Computed values

Calculations on Cl on O's site next to N on O's site in monoclinic ZrO2 (P21/c) (charge +3, spin 1/2, on the O site with 3 Zr at a mean 2.09 Å and the O site with 3 Zr at a mean 2.09 Å, about C1 symmetry, nucleus: O with 3 Zr at 2.07 to 2.14 Å, 2.7 Å from the atom with the most spin) with PBEsol on HSE06 geometries yield a ¹⁷O Fermi contact term of -8.31 MHz, an A$_{dip}$(¹⁷O) (A∥ = A$_{iso}$ + 2A_dip) of -6.36 MHz, a ¹⁷O NQCC of -0.81 MHz and a site spin magnetisation (Voronoi-cell integration) of 0.040 electrons.